Calculated properties

r2SCAN meta-GGA predicts that YbMgCd2 (Fm-3m) has a R at λ = 450 nm of 60 %, a R at λ = 550 nm of 60 %, a R at λ = 633 nm of 56 % and a R at λ = 650 nm of 56 %.
r2SCAN meta-GGA predicts that SrLa2Mg (Immm) has a R at λ = 450 nm of 56 %, a R at λ = 550 nm of 64 %, a R at λ = 633 nm of 66 % and a R at λ = 650 nm of 66 %.
r2SCAN meta-GGA gives HfCu2Zn (P6_3/mmc) a R at λ = 450 nm of 47 %, a R at λ = 550 nm of 45 %, a R at λ = 633 nm of 41 % and a R at λ = 650 nm of 41 %.
r2SCAN meta-GGA gives Cs2Au2Cd3 (C2/m) a R at λ = 450 nm of 55 %, a R at λ = 550 nm of 53 %, a R at λ = 633 nm of 59 % and a R at λ = 650 nm of 59 %.
r2SCAN meta-GGA predicts that CaMgCu (P2_1/c) has a R at λ = 450 nm of 69 %, a R at λ = 550 nm of 79 %, a R at λ = 633 nm of 80 % and a R at λ = 650 nm of 80 %.
r2SCAN meta-GGA gives Lu5Ge3O (P63/mcm) a R at λ = 450 nm of 45 %, a R at λ = 550 nm of 40 %, a R at λ = 633 nm of 41 % and a R at λ = 650 nm of 41 %.
r2SCAN meta-GGA predicts that Zr2Co2Au (P4/mbm) has a R at λ = 450 nm of 53 %, a R at λ = 550 nm of 55 %, a R at λ = 633 nm of 54 % and a R at λ = 650 nm of 54 %.
r2SCAN meta-GGA predicts that Y3Pd2Zn9 (Immm) has a R at λ = 450 nm of 56 %, a R at λ = 550 nm of 61 %, a R at λ = 633 nm of 70 % and a R at λ = 650 nm of 70 %.